DFT results

compound & space group & functional & remark & result \\
\hline
LaCu2Si & R-3m & HISS & - & single-crystal elastic constant C13 51.62 GPa; single-crystal elastic constant C33 129.4 GPa; single-crystal elastic constant C44 27.97 GPa; Poisson's ratio (Voigt–Reuss–Hill average) 0.292; longitudinal wave velocity of the polycrystalline aggregate 4.764 km/s; vt (polycrystal) 2.581 km/s \\
trigonal SrSnTeO₆ & P312, No. 149 & vdW-DF2 & - & single-crystal elastic constant C13 45.37 GPa; single-crystal elastic constant C33 90.85 GPa; single-crystal elastic constant C44 39.03 GPa; Poisson's ratio (Voigt–Reuss–Hill average) 0.282; longitudinal wave velocity of the polycrystalline aggregate 5.284 km/s; vt (polycrystal) 2.911 km/s \\
Zn5SeTe4 & I-4m2 & DFT-PBEsol & - & single-crystal elastic constant C13 41.99 GPa; single-crystal elastic constant C33 72.85 GPa; single-crystal elastic constant C44 33.02 GPa; Poisson's ratio (Voigt–Reuss–Hill average) 0.297; longitudinal wave velocity of the polycrystalline aggregate 3.884 km/s; vt (polycrystal) 2.088 km/s \\
tetragonal NaBZrO₄ & I4̄, No. 82 & DFT-PBEsol & - & single-crystal elastic constant C13 30.92 GPa; single-crystal elastic constant C33 86.94 GPa; single-crystal elastic constant C44 18.75 GPa; Poisson's ratio (Voigt–Reuss–Hill average) 0.283; longitudinal wave velocity of the polycrystalline aggregate 5.210 km/s; vt (polycrystal) 2.867 km/s \\
Zn6S3Se2Te & P31m & DFT-PBEsol & - & single-crystal elastic constant C13 39.16 GPa; single-crystal elastic constant C33 130.7 GPa; single-crystal elastic constant C44 24.42 GPa; Poisson's ratio (Voigt–Reuss–Hill average) 0.308; longitudinal wave velocity of the polycrystalline aggregate 4.632 km/s; vt (polycrystal) 2.440 km/s \\
rhombohedral potassium bismuth selenide (KBiSe₂) & R3m, No. 160 & DFT-PBEsol & - & single-crystal elastic constant C13 20.50 GPa; single-crystal elastic constant C33 60.53 GPa; single-crystal elastic constant C44 18.24 GPa; Poisson's ratio (Voigt–Reuss–Hill average) 0.272; longitudinal wave velocity of the polycrystalline aggregate 3.260 km/s; vt (polycrystal) 1.825 km/s \\
trigonal iron gallium germanide (Fe₂Ga₂Ge) & P3̄m1, No. 164 & DFT-PBEsol & not the ground state & single-crystal elastic constant C13 59.00 GPa; single-crystal elastic constant C33 303.9 GPa; single-crystal elastic constant C44 61.93 GPa; largest single-site spin moment (m_max) 1.372 μ_B; Poisson's ratio (Voigt–Reuss–Hill average) 0.275; longitudinal wave velocity of the polycrystalline aggregate 5.116 km/s \\
trigonal V₂S₃Te & P3m1, No. 156 & rVV10 & - & single-crystal elastic constant C13 17.36 GPa; single-crystal elastic constant C33 50.55 GPa; single-crystal elastic constant C44 7.27 GPa; largest single-site spin moment (m_max) 1.078 μ_B; Poisson's ratio (Voigt–Reuss–Hill average) 0.298 \\
tetragonal Cs₂SnCl₅I & I4mm, No. 107 & DFT-HSE06 & - & single-crystal elastic constant C13 5.85 GPa; single-crystal elastic constant C33 11.70 GPa; single-crystal elastic constant C44 5.29 GPa; Poisson's ratio (Voigt–Reuss–Hill average) 0.268; longitudinal wave velocity of the polycrystalline aggregate 2.042 km/s; vt (polycrystal) 1.150 km/s \\
PbVAsO6 & P312 & DFT-PBEsol & - & single-crystal elastic constant C13 61.04 GPa; single-crystal elastic constant C33 116.8 GPa; single-crystal elastic constant C44 42.81 GPa; Poisson's ratio (Voigt–Reuss–Hill average) 0.320; longitudinal wave velocity of the polycrystalline aggregate 5.239 km/s; vt (polycrystal) 2.694 km/s \\
Sr2TeBr2 & R-3m & rVV10 & - & single-crystal elastic constant C13 13.61 GPa; single-crystal elastic constant C33 23.45 GPa; single-crystal elastic constant C44 9.48 GPa; Poisson's ratio (Voigt–Reuss–Hill average) 0.285 \\
BeZnS2 & P-4m2 & optB88-vdW & - & single-crystal elastic constant C13 62.61 GPa; single-crystal elastic constant C33 128.7 GPa; single-crystal elastic constant C44 58.77 GPa; Poisson's ratio (Voigt–Reuss–Hill average) 0.267; longitudinal wave velocity of the polycrystalline aggregate 6.531 km/s; vt (polycrystal) 3.682 km/s \\